GW (G₀W₀@r²SCAN) gives hetaerolite (ZnMn$_{2}$O$_{4}$) a theoretical lowest direct bandgap of 2.44 eV, a theoretical band gap with SOC of 2.35 eV, a quasiparticle weight at the valence band maximum of 0.71 and a renormalisation factor Z at the conduction-band minimum of 0.70. Experiment gives ZnMn2O4 (I41/amd) a band gap of 1.7 eV (spinel, p-type).

HSE06 gives C$_{15}$H$_{17}$N$_{3}$O$_{4}$S (P2$_{1}$) a theoretical lowest direct bandgap of 3.91 eV and a theoretical band gap with SOC of 3.91 eV.

HSE06 gives K2PbUS4 (P2/m) a theoretical lowest direct bandgap of 2.56 eV.

HSE06 predicts that FrLiI$_{2}$ (P4/nmm) has a theoretical lowest direct bandgap of 4.77 eV, a theoretical band gap with SOC of 4.31 eV and a theoretical lowest direct bandgap including spin-orbit interaction of 4.38 eV.